r²SCAN on HSE06 geometries run on wurtzite ZnO [P63mc], Ag on Zn's site next to Mg on Zn's site, charge +1, spin 1, about C1 symmetry, nucleus: O with 1 Mg at 1.93 Å, 2 Zn at 1.98 to 2.00 Å and 1 Ag at 2.09 Å, 2.09 Å from the atom with the most spin finished: net spin on the atom (in its Voronoi cell) = 0.163 electrons
PBE0-D3(BJ)//ωB97X-D3(BJ) run on protolytic elimination of HBr from WBr5 + CH3CH2OH to form W(CH3CH2O)Br4 in the gas phase (remark: the same calculation in ωB97M-V missed its lab check on activation energies; strong spin-orbit coupling is left out) finished: activation enthalpy at 298 K (from separated reactants, doublet path) = -11.8 kJ/mol
r²SCAN with semicore states run on amorphous form of In2O3, O atom (bonded to 4 In at 2.11 to 2.30 Å), defect-free, quenched sample 5 (remark: such values missed their lab check; a learned potential made the glass) finished: quadrupole coupling C_Q of ¹⁷O = 2.15 MHz
r²SCAN+rVV10 run on Co adatom on bare InAs(110) (remark: this method missed its lab check on barriers; the adatom is only metastable, as it can enter the surface; the search for paths was incomplete; the adatom is metastable, as it's lower once it enters or rearranges the surface; it may sink or react before it hops; a saddle lies slightly off the traced path; it lies within the top layers, so is no ordinary adatom) finished: hopping diffusion barrier in the easiest direction = 0.216 eV, hopping diffusion barrier in the second easiest direction = 1.145 eV
HSE06 on r²SCAN geometries run on amorphous Ga-Zn oxide (Ga:Zn = 1:2), O atom (neighbours Ga at 1.89 Å (which has 4 O), Zn at 1.99 Å (4 O), Zn at 2.00 Å (4 O), Zn at 2.05 Å (4 O); 3.89 Å from the defect) at an O vacancy holding one H (charge +1; as H on metal; the missing O was bonded to 1 Ga and 3 Zn; nearest metals Ga at 1.8 Å, Zn at 2.3 Å, Zn at 2.4 Å, Zn at 2.5 Å and Zn at 3.6 Å) (remark: such values missed their lab check; a learned potential made the glass) finished: quadrupole coupling C_Q of ¹⁷O = -2.20 MHz, field-gradient asymmetry η = 0.06
rev-vdW-DF2 run on a bilayer of GaSe-type GaInS2 (S-Ga-In-S from the bottom) on GaSe in AbbA AbbA stacking, sites lettered from the bottom, anions in capitals, strained to a common lattice (remark: not checked against measurements; sensitive to the choice of valence shells) finished: energy relative to AbbA BccB stacking = 71.65 meV per unit cell, interlayer spacing between the facing atomic planes = 3.803 Å
harmonic transition-state theory on RPBE//rev-vdW-DF2 run on reaction AlH3(N(CH3)3)* → AlH3* + N(CH3)3* on Al-terminated Al3Ti(110) precovered with 15.0 F per nm², 1.4 nm² cell (remark: the surface itself rearranges; counts from the reactant's rearranged layer; may include a further rebuilding of the surface; may be too fast, as any rise to the separated fragments isn't counted) finished: log10 of the reaction probability per collision from the gas (300 °C, if the layer doesn't block it) = -17.1
HSE06 on r²SCAN geometries run on non-crystalline In-Ga oxide of metal composition In:Ga = 1:2, In atom (neighbours O at 2.06, 2.13, 2.17, 2.22 and 2.24 Å; H at 2.27 Å; nearest metal Ga at 3.18 Å; 2.27 Å from the defect) at an O vacancy holding one H (charge 0; as H on metal; the missing O was bonded to 3 Ga; nearest metals Ga at 1.6 Å, Ga at 1.9 Å, Ga at 2.3 Å, In at 3.3 Å and In at 3.7 Å) (remark: not checked against measurements; a learned potential made the glass; it may ionize in a larger cell; this method's Ga and In couplings were 30 to 70% too small in two measured radicals; the isotropic part lacks core polarization; this form is never the stable one in HSE06) finished: isotropic ¹¹⁵In hyperfine coupling = 194 MHz, principal ¹¹⁵In hyperfine value (smallest in size) = 183 MHz, principal ¹¹⁵In hyperfine value (middle in size) = 184 MHz, principal ¹¹⁵In hyperfine value (largest in size) = 216 MHz
HSE06 run on a Si vacancy with added 4 H near the interface of HfO2 on Si(001), 3.1 Å into the Si from interface 1, the upper (001) face of Si against HfO2 (remark: one site in one model; includes a wider rearrangement of the stack; its rebonding leaves an atom further out short of a bond; not checked against measurements) finished: passivation reaction energy (negative if exothermic) exchanging atoms with H2 molecules (Fermi level at mid-gap of Si) = -2.09 eV
LAK on r²SCAN geometries run on amorphous Ga2O3, Ga atom (neighbours O at 1.91, 1.91, 1.96 and 2.01 Å; H at 1.57 Å; nearest metal Ga at 2.77 Å; 1.57 Å from the defect) at an O vacancy with one H 2.1 Å away (charge -1; as H on metal; the missing O was bonded to 3 Ga; the metals nearest to the vacant site are Ga at 1.4 Å, Ga at 1.6 Å, Ga at 2.2 Å, Ga at 3.2 Å and Ga at 3.6 Å) (remark: such values missed their lab check; a learned potential made the glass; metals trap two of the electrons) finished: quadrupole coupling C_Q of ⁷¹Ga = -21.4 MHz, field-gradient asymmetry η = 0.60
PBE0-D3(BJ)/SMD//B3LYP-D4 run on Si–Si bond scission by OH⁻ in water for the silicon model cluster SiF3–SiH2F, 3 further explicit waters, etchant at 1 mol/L, an alternative to the lowest path found, associative path (remark: this method missed its lab check; rough, as a constrained structure stands in for a saddle) finished: Gibbs energy barrier at 25 °C (largest rise from the reactants or any minimum reached first) = 83.0 kJ/mol
harmonic transition-state theory on r²SCAN+rVV10//rev-vdW-DF2 run on reaction Al(CH3CH(CH2)CH3)3* → Al(CH3CH(CH2)CH3)2* + CH3CH(CH2)CH3* on Al-terminated θ-CuAl2(001) precovered with 1.6 dmap per nm², 1.83 nm² cell, dmap: 1-dimethylamino-2-propoxide (remark: the same calculation in rev-vdW-DF2 missed its lab check on clean surfaces' barriers; the layer rearranges into a higher form than its reference, and a lower one may exist; an adsorbed state may be short-lived; it may split as it lands; the surface itself rearranges; may be too fast, as any rise to the separated fragments isn't counted) finished: log10 of the forward rate constant in s⁻¹ (200 °C) = 7.4, log10 of the forward rate constant in s⁻¹ (300 °C) = 8.1, log10 of the forward rate constant in s⁻¹ (400 °C) = 8.6
HSE06 run on zinc blende ZnSe, substitutional Cu on the Zn site (Cu(Zn)), net spin 1 μB at charge 0 and 0 μB at charge -1 (remark: such barriers missed their lab check, and real ones can be far lower) finished: Marcus capture barrier (hole capture at charge -1) = 0.25 eV
r²SCAN run on non-crystalline In-Zn oxide of metal composition In:Zn = 1:1, In atom (bonded to 5 O; 3.35 Å from the defect) at an O vacancy (charge +2; the missing O was bonded to 1 In and 2 Zn; nearest metals Zn at 2.1 Å, Zn at 2.1 Å, In at 2.5 Å, In at 3.4 Å and Zn at 3.5 Å) (remark: such values missed their lab check, which had only other elements; a learned potential made the glass) finished: quadrupole coupling C_Q of ¹¹⁵In = -126 MHz, field-gradient asymmetry η = 0.60
r²SCAN+rVV10 run on clean monoclinic HfO2(-111) surface, band of the Si-O stretch of O bonded to two Hf and Si (mixed with the skeletal bend at Si bonded to three C and O; one mode per cell) at the reacting site after the step SiMe3(NMe2) → SiMe3* + NMe2*, 1.3 nm² cell (remark: the product may have lower forms) finished: share of the named motion in the band = 59 %
RPBE//rev-vdW-DF2 run on the reaction Ni(CH2CHCH2)2* → Ni(CH2CHCH2)(CH2CHCH)* + H* on Al/Ni-terminated NiAl(110) precovered with 2.1 CH2CHCH2 per nm², 0.94 nm² cell (remark: it binds differently on the clean surface) finished: energy of the transition state less that on the clean surface, both relative to the gas = 0.29 eV
r²SCAN run on non-crystalline In-Zn oxide of metal composition In:Zn = 1:5, O atom (bonded to 1 In and 3 Zn; 2.64 Å from the defect) at an O vacancy with one H 2.6 Å away (charge +1; as H on metal; the missing O was bonded to 1 In and 3 Zn; the metals nearest to the vacant site are Zn at 2.4 Å, Zn at 2.6 Å, Zn at 2.7 Å, In at 2.9 Å and Zn at 3.1 Å) (remark: not checked against measurements; a learned potential made the glass; includes a lasting rearrangement of the glass; without the cell's charged background, about 0.2 eV higher per unit of positive charge; with the core hole its sign may differ) finished: initial-state O 1s binding-energy shift (relative to its element's mean in the defect-free film) = 0.33 eV, initial-state O 1s binding-energy shift (relative to the same atom without the defect) = 0.28 eV
DD-r²SCAN run on alpha-aluminum(III) oxide [R-3c], substitutional C on the Al site (C(Al)), net spin 1 μB at charge +2 and 0 μB at charge +1 (remark: such values missed their lab check) finished: vertical emission energy if radiative (electron capture at charge +2) = 6.77 eV, vertical photoionization energy (electron release from charge +1) = 10.02 eV, vertical emission energy if radiative (hole capture at charge +1) = 0.13 eV, vertical photoionization energy (hole release from charge +2) = 3.38 eV
PBEsol with a finer k-mesh on r²SCAN+rVV10 geometries run on a shorted capacitor of polar (Pca21) ZrO2 (001) between CoAl(110) electrodes, 8 cation planes thick, CsCl-type CoAl strained to fit the film, abrupt single-domain model, polarization counted from cubic fluorite, polarized from bottom to top, with one O moved from the film's outermost layer into the electrode at the bottom interface, one per 80 Å², neutral cell (remark: the same calculation in r2SCAN+rVV10 missed its lab check; the electrode is strained by up to 6.5%; an energy is sensitive to spin) finished: energy to move that O into the electrode = 3.12 eV
HISS run on regular Si-N bond near the interface of Si3N4 on Si(001), 0.5 Å into the Si from interface 1, total charge 0, reaction: among the atoms of Si-N + HF, a step that breaks F-H and forms Si-F and N-H (remark: one path at one site in one model; not checked against measurements) finished: energy of the initial state relative to the neutral site alone and HF in the gas = 0.15 eV, energy of the final state relative to the neutral site alone and HF in the gas = 0.00 eV
rev-vdW-DF2//r²SCAN+rVV10 run on pristine rutile GeO2(110), etch step NF3(g) → F (on 1 Ge) + NF2 (on 1 O) (NF3 breaking its N-F bond), 1.07 nm² cell (remark: not checked against measurements; sensitive to the slab's thickness) finished: activation barrier (from the adsorbed state) = 0.25 eV, transition-state energy (relative to the separated reactants) = -0.04 eV, reverse barrier = 1.50 eV, overall barrier (largest rise from any state to a later one) = 0.25 eV
LAK on r²SCAN geometries run on MgZnO2 in space group Pmc2₁ doped to 1.3×10²¹ cm⁻³ with Al on the Mg sublattice (6.25% of sites), ordered alloy, periodic array of neutral dopants, at the undoped r2SCAN lattice, no spin-orbit coupling (remark: not checked against measurements) finished: band velocity relative to the undoped band's (corrected for the array's band folding, at the Fermi surface) = 0.99, spectral weight kept by the unfolded band (at the Fermi surface) = 99 %, share of the band on Al (at the Fermi surface) = 1.1 %, share of the band on the replaced atom before doping (at the Fermi surface) = 0.6 %
HSE06 ΔSCF run on GaN with Si3N4 films on its polar faces, N atom (bonded to 3 Si at 1.71 to 1.80 Å; 0.0 Å from the defect's centre; 3.2 Å into the amorphous Si3N4 from the interface at the Ga face (0001) of GaN) at an N dangling bond (backed by two Si) (charge -1; 3.2 Å into the amorphous Si3N4 from the interface at the Ga face (0001) of GaN) in a stack (remark: atoms' shifts narrowly missed their lab check; one small model of the interface; the defect has rebonded away from its first site; includes this model's interface dipole) finished: core-level N 1s binding-energy shift (relative to the mean line inside the GaN without the defect) = -0.70 eV
harmonic transition-state theory on RPBE//rev-vdW-DF2 run on reaction NH* + O* → OH* + N* on Ir(100) finished: log10 of the forward rate constant in s⁻¹ (200 °C, per site at unit coverages) = 8.9, log10 of the forward rate constant in s⁻¹ (300 °C, per site at unit coverages) = 9.5, log10 of the forward rate constant in s⁻¹ (400 °C, per site at unit coverages) = 10.0, log10 of the backward rate constant in s⁻¹ (300 °C, per site at unit coverages) = 10.7
LAK on r²SCAN geometries run on InAlP2 in the P-4m2 structure with 3.12% substitution of Al by Cd (3.4×10²⁰ cm⁻³), ordered alloy, periodic array of neutral dopants, at the undoped r2SCAN lattice, no spin-orbit coupling (remark: the same calculation in HSE06 missed its lab check) finished: optical effective mass of the holes = 0.679 m_e, unscreened plasma energy = 0.831 eV
HSE06+D3(BJ) run on interstitial H near the interface of h-BN on monolayer WSe2, 0.5 Å into the monolayer WSe2 from interface 2, bonded to 1 N at charge +1, bonded to 1 B at charge -1 (remark: one site in one model; shallow levels aren't counted; includes a wider rearrangement of the stack) finished: stable charge with the Fermi level at the VBM of monolayer WSe2 = 1 e, stable charge with the Fermi level at the CBM of monolayer WSe2 = -1 e
ωB97M-V/SMD//B3LYP-D4 run on aqueous germanium–germanium bond oxidation in the Ge(OH)3–GeH3 cluster model of Ge with ClO⁻ as the oxidant, 3 further explicit waters, etchant at 1 mol/L, one-step oxidation (remark: this method missed its lab check; only the oxidant's O transfer was searched, and its Cl transfer may be much faster; ωB97M-V's barriers for Ge and SiGe are far above those from measured etch rates) finished: Gibbs energy barrier at 25 °C (largest rise from the reactants or any minimum reached first) = 80.3 kJ/mol, log10 of the Eyring rate per bond in s⁻¹ (25 °C, 1 mol/L of etchant) = -1.3, log10 of the second-order Eyring rate constant per bond in L mol⁻¹ s⁻¹ (25 °C, dilute limit) = -1.3
HISS run on C on O's site near the interface of amorphous Al2O3 on bixbyite In2O3(001), 6.2 Å into the bixbyite In2O3 from interface 1 (remark: one site in one model; includes a wider rearrangement of the stack; an unsure charge correction; its depth differs with its charge; the same calculation in HSE06 missed its lab check) finished: transition level above valence band of bixbyite In2O3 (+6/+2) = 2.96 eV
r²SCAN+rVV10 run on β-Si3N4(0001) with surface group densities of 6.0 nm⁻² for NH2 and 6.0 nm⁻² for NH, etch step (*N)2(*NH)TiF + HF(g) + H2O(g) → (*N)2TiF2···*NH2 + H2O(g) (HF adding across the Ti-N back bond (to *NH), with H2O as the proton's relay; Ti in place of the reacting Si atom), 1.50 nm² cell finished: zero-point correction to the activation barrier (from the adsorbed state) = -0.07 eV, zero-point correction to the co-adsorption energy of both molecules before reaction = 0.16 eV
ωB97X-D3(BJ) run on Co(CH2CHCH2)(CO)3 + TiCl4 → CoCl(CO)3 + Ti(CH2CHCH2)Cl3 (gas-phase ligand exchange) finished: transition-state entropy at 298 K and 1 bar (relative to the separated reactants, triplet path, step 1 of 2) = -117.4 J/(mol K), zero-point contribution to the transition-state enthalpy (relative to the separated reactants, triplet path, step 1 of 2) = -11.3 kJ/mol
r²SCAN run on hexagonal gallium mononitride, B–vacancy defect pair (B(Ga)–Va(Ga)), charge -2, C1 symmetry, local vibrational mode: the 5th highest of 5 found about its light atoms, mostly of atoms other than the defect's B, in a phonon gap (remark: the defect has a further local mode, which wasn't calculated) finished: share of the mode's kinetic energy (on an N 1.59 Å from the defect's B) = 0.53, share of the mode's kinetic energy (on the defect's B) = 0.10, share of the mode's kinetic energy (on a nearby Ga) = 0.07, share of the mode's kinetic energy (on an N 1.66 Å from the defect's B) = 0.07
DD-PBE0 on r²SCAN geometries run on single Co interstitial in densified amorphous SiO2, charge +2, Fermi level at mid-gap, mean over cells' lowest sites (remark: not checked against measurements; the glass is a bond-switching model) finished: solution energy (against a free Co atom) = -1.98 eV